Simulation summary

DD-RSH-CAM gives a barium-for-germanium substitution in GeSi3 in No. 115 (ordered phase of the alloy) a shortest Ba–Si separation, defect charge 0 of 3.02 Å, a Ba off-site displacement, q = 0 of 1.13 Å, a shortest Ba–Si separation, defect charge -1 of 3.06 Å, a Ba off-site displacement, q = -1 of 1.09 Å, a shortest Ba–Si separation, defect charge -2 of 3.09 Å and a Ba off-site displacement, q = -2 of 1.08 Å.